Simulation summary

| formula | space group | system | functional | result |
|---|---|---|---|---|
| GaTaFe2 | Fm-3m | (210)-oriented surface | r2SCAN | surface energy 2.4 J/m² |
| AlGa3Li2As2Te4 | Cm | - | r2SCAN | bulk modulus 39 GPa |
| CaPo | P63/mmc | temperature: 300 | derived from AMSET without the carriers' screening of phonons (r2SCAN's bands fitted to HSE06's, with spin-orbit coupling), and from the phonons' Boltzmann equation (r2SCAN+rVV10) | peak figure of merit with electrons at 900 K for the lattice scaled from 300 K 0.78 |
| LiBeP | F-43m | - | r2SCAN+rVV10 | energy of formation -0.6 eV per atom |
| Mo16S31 | R3m | - | a fit to the RPA's screening (on r2SCAN's bands) | inverse range of the screening 1.36 Å⁻¹ |
| Sr2Cs2SbAsO6 | P-3 | - | r2SCAN | net moment 0.0 μB per atom |
| MgNaCl3 | Pnma | temperature: 300 | Boltzmann equation in PET-MAD, on a structure that the potential relaxed and DFT didn't | mean lattice thermal conductivity at 300 K by the Boltzmann equation in a learned potential 1.31 W/(m K); lattice thermal conductivity in its best direction at 300 K by the Boltzmann equation in a learned potential 1.40 W/(m K); lattice thermal conductivity in its worst direction at 300 K by the Boltzmann equation in a learned potential 1.23 W/(m K); ratio of the best direction's lattice thermal conductivity to the worst's at 300 K by the Boltzmann equation in a learned potential 1.14; mean lattice thermal conductivity with one isotope of each element at 300 K by the Boltzmann equation in a learned potential 1.31 W/(m K); mean width of the phonons, as a share of their frequency, at 300 K by the Boltzmann equation in a learned potential 5.70 % |
| V2TiO6 | P4_2/mnm | (100)-oriented surface | r2SCAN | surface energy 0.7 J/m² |
| Sc3CaGe4Te4 | P4mm | - | HSE06, intrinsic part, bands filled at 300 K | spin Hall conductivity in HSE06 -103 ħ/e S/cm; spin Hall conductivity in HSE06 with the spin along its own flow 468 ħ/e S/cm |
| CrInO3 | R-3 | temperature: 300 | Boltzmann equation in r2SCAN | mean width of the phonons, as a share of their frequency, at 300 K by the Boltzmann equation in r2SCAN 1.10 %; share of the lattice thermal conductivity that is tunnelling between modes at 300 K by the Boltzmann equation in r2SCAN 1.00 % |
| KSi2 | P-3m1 | - | optB86b-vdW | calculated band gap 0.0 eV |
| ThMgLi2S4 | I-42m | - | r2SCAN | calculated band gap 2.3 eV |